DFT results

formula	system	method	remark	total electron ionization cross section at 50 eV [Å²]	total electron ionization cross section at 70 eV [Å²]	total electron ionization cross section at 100 eV [Å²]	total electron ionization cross section at 200 eV [Å²]	total electron ionization cross section at 500 eV [Å²]	total electron ionization cross section at 1000 eV [Å²]
gaseous AlH(NHtBu)	name: (tert-butylamido)hydridoaluminium	binary-encounter-Bethe (BEB) theory on Hartree-Fock orbitals with an ωB97M-V threshold	not checked against measurements	15.7	16.4	15.8	12.3	7.09	4.27